Computed values

compound  space group  theory  remark  mean electron mass [m_e]
Ag2AsGaO4  P-3m1  HSE06  -  0.53
SeTe5Zn6  P3m1  r2SCAN  -  0.16
Au2C2N2OS  Pm  r2SCAN+D3(BJ)  -  0.91
S4Se2Sn2Te  C2  MS0  -  0.55
Al2B2GaP5  Cm  r2SCAN  -  0.34
Mg3SnTe4  I-42m  HSE06  doubtful  0.52
N3Sc2Y  Pmmn  r2SCAN  doubtful  0.22
Ca6HfSe2S6  Fm-3m  PBEsol  -  0.52
BeS4TeZn4  R3m  r2SCAN  -  0.20
AlSe3Sn  P-31m  r2SCAN+rVV10  -  0.14
Al2MgS3Se  Cm  r2SCAN  -  0.40
ScZn2SbS6  R3  SCAN+rVV10  doubtful  0.69